First-principles data

gaseous TeMe(NHtBu)⁺, doublet, cation of: (tert-butylamido)(methyl)tellurium / ωB97X-D3(BJ) (remark: the ion is at best metastable) / zero point energy (ZPE) 4.784 eV
gaseous Zr(OMe)3(OSiMe3)⁺, doublet, cation of: trimethoxo(trimethylsiloxo)zirconium / ωB97X-D3(BJ) / zero point energy (ZPE) 6.503 eV
gaseous Sb(NEtMe)2(OH)⁻, doublet, anion of: bis(ethylmethylamido)(hydroxo)antimony / ωB97X-D3(BJ) (remark: the ion is at best metastable) / zero point energy (ZPE) 6.303 eV
gaseous Nb(O)HEt2⁺, doublet, rearranged, cation of: diethylhydridooxoniobium / ωB97X-D3(BJ) / zero point energy (ZPE) 3.904 eV
gaseous YCp2Br, name: bromobis(cyclopentadienyl)yttrium / ωB97X-D3(BJ) / zero point energy (ZPE) 4.626 eV
gaseous RhCp(vtms)⁻, doublet, rearranged, anion of: (cyclopentadienyl)(vinyltrimethylsilane)rhodium / ωB97X-D3(BJ) / zero point energy (ZPE) 6.447 eV
gaseous Mo(vtms)(CO)4⁻, doublet, anion of: tetracarbonyl(vinyltrimethylsilane)molybdenum / ωB97X-D3(BJ) / zero point energy (ZPE) 5.113 eV
gaseous Zr(SiMe3)(OMe)3, name: trimethoxo(trimethylsilyl)zirconium / ωB97X-D3(BJ) / zero point energy (ZPE) 6.426 eV